Simulation summary

r²SCAN gives Ti2TaMo2 (R-3m) a theoretical VBM–CBM gap of 0.00 eV. HSE06 predicts that promethium tribromide (P63/mmc) (remark: 4f levels left out) has a theoretical VBM–CBM gap of 3.52 eV.